Simulation summary

OFR2 gives the (0 0 1) surface of CoPTe (#14) (t_film = 11.5 Å) (remark: doubtful: it includes the strain energy of another functional's geometry) a surface energy γ of 0.82 J/m2.
MEAM (force field) gives the (0001) surface of Pd3Cu intermetallic (#194) (t_film = 11.1 Å) a surface energy γ of 1.34 J/m2.
PET-OMat-S (machine-learned potential) predicts that the (110) surface of MoRu2 (C2/m) (10.5 Å film) has a surface energy γ of 2.84 J/m2.
hybrid DFT (HSE06) predicts that the (0 1 0) surface of Sb5Sc6Te (#12) (t_film = 18.5 Å) (remark: doubtful: it includes the strain energy of another functional's geometry) has a surface energy γ of 1.19 J/m2.
DFT (PBEsol) predicts that the (1 1 0) surface of V3W5 intermetallic (#123) (t_film = 8.7 Å) has a surface energy γ of 3.35 J/m2.
DFT (PBEsol) predicts that the (001) surface of CaIrP (P213) (12.3 Å film) has a surface energy γ of 1.51 J/m2.
DFT (PBEsol) predicts that the (1 1 0) surface of ScIrGa2 intermetallic (#63) (t_film = 3.8 Å) has a surface energy γ of 1.72 J/m2.
SG4 gives the (10-11) surface of copper antimonide (Cu2Sb3) (#167) (t_film = 14.0 Å) (remark: doubtful: it includes the strain energy of another functional's geometry) a surface energy γ of 0.70 J/m2.
r2SCAN+SOC predicts that the (10-10) surface of Au2Cu3In intermetallic (#189) (t_film = 12.7 Å) (remark: doubtful: it includes the strain energy of another functional's geometry) has a surface energy γ of 1.08 J/m2.
AM05 gives the (1 0 0) surface of Ni5In intermetallic (#65) (t_film = 7.3 Å) (remark: doubtful: it includes the strain energy of another functional's geometry) a surface energy γ of 2.30 J/m2.
SevenNet-l3i5 (machine-learned potential) predicts that the (1 1 0) surface of Heusler Au2DyIn (t_film = 9.8 Å) has a surface energy γ of 0.65 J/m2.
PET-OMat-S+D3(BJ) (machine-learned potential) gives the (11-20) surface of CdInPS (R3m) (8.3 Å film) a surface energy γ of 0.66 J/m2.
r2SCAN+SOC predicts that the (1 0 0) surface of ordered CdS0.2Te0.8 (#119) (t_film = 9.0 Å) (remark: doubtful: it includes the strain energy of another functional's geometry) has a surface energy γ of 0.27 J/m2.
DFT (r2SCAN) predicts that the (11-20) surface of MgHg2ZnTe4 (R3m) (9.0 Å film) has a surface energy γ of 0.21 J/m2.
DFT (LDA) predicts that the (001) surface of Nb5Se4 (I4/m) (6.8 Å film) (remark: doubtful: it includes the strain energy of another functional's geometry) has a surface energy γ of 1.64 J/m2.
DFT (LDA) predicts that the (11-20) surface of Mg4Ag3Sn intermetallic (#166) (t_film = 11.8 Å) (remark: doubtful: it includes the strain energy of another functional's geometry) has a surface energy γ of 0.97 J/m2.
PET-OMAD-S (machine-learned potential) gives the (1 0 0) surface of barium gold tin antimonide (BaAu2SnSb) (#119) (t_film = 7.1 Å) a surface energy γ of 0.64 J/m2.
MACE-MPA-0 (machine-learned potential) predicts that the (10-10) surface of YGa3Al2 intermetallic (#164) (t_film = 7.8 Å) has a surface energy γ of 0.87 J/m2.
DFT (LDA) gives the (1 0 0) surface of SrMg2Rh2 intermetallic (#127) (t_film = 3.9 Å) (remark: doubtful: it includes the strain energy of another functional's geometry) a surface energy γ of 1.24 J/m2.
hybrid DFT (HSE06) predicts that the (11-20) surface of strontium palladium phosphide (SrPdP) (#194) (t_film = 10.2 Å) (remark: doubtful: it includes the strain energy of another functional's geometry) has a surface energy γ of 1.10 J/m2.
DFT (PBEsol) gives the (0 1 0) surface of GeLa6S2Te3 (#12) (t_film = 19.3 Å) a surface energy γ of 0.87 J/m2.
PET-OMAD-S (machine-learned potential) predicts that the (1 0 0) surface of yttrium indium telluride (Y5InTe4) (#87) (t_film = 9.6 Å) has a surface energy γ of 0.77 J/m2.
DFT (PBEsol) gives the (11-20) surface of Ba2SrAg intermetallic (#160) (t_film = 9.0 Å) a surface energy γ of 0.44 J/m2.
DFT (PBEsol) gives the (1 0 1) surface of CaZn4Al2 intermetallic (#139) (t_film = 12.3 Å) a surface energy γ of 0.93 J/m2.
DFT (r2SCAN) predicts that the (10-10) surface of MgYAl intermetallic (#189) (t_film = 12.6 Å) has a surface energy γ of 1.42 J/m2.
hybrid DFT (HSE06) predicts that the (0 0 1) surface of scandium titanium tin nitride (Sc2Ti2Sn2N) (#139) (t_film = 22.1 Å) (remark: doubtful: it includes the strain energy of another functional's geometry) has a surface energy γ of 0.73 J/m2.
hybrid DFT (HSE06) predicts that the (1 0 0) surface of Pb2SSe2Sn (#44) (t_film = 8.4 Å) has a surface energy γ of 0.18 J/m2.
SG4 gives the (0 1 0) surface of Ta10Nb3 intermetallic (#2) (t_film = 16.2 Å) (remark: doubtful: it includes the strain energy of another functional's geometry) a surface energy γ of 2.99 J/m2.
SevenNet-l3i5 (machine-learned potential) predicts that the (100) surface of Li2Ba2ThS5 (C2/m) (12.0 Å film) has a surface energy γ of 0.44 J/m2.
DFT (r2SCAN) predicts that the (0 0 1) surface of α-cristobalite O2Si (#92) (t_film = 7.0 Å) has a surface energy γ of 2.21 J/m2. In the lab, O2Si (phase not stated) shows a mean surface energy of 0.2577 J/m² (powder, filler surface in air, sum of dispersion and polar components, gravimetric wetting measurement).
DFT (LDA) predicts that the (1 0 0) surface of Mo2RuNi intermetallic (#139) (t_film = 7.6 Å) (remark: doubtful: it includes the strain energy of another functional's geometry) has a surface energy γ of 3.26 J/m2.
hybrid DFT (HSE06) gives the (1 0 0) surface of barium yttrium nickel oxide (BaY2NiO5) (#71) (t_film = 5.6 Å) (remark: not the ground state) a surface energy γ of 1.37 J/m2.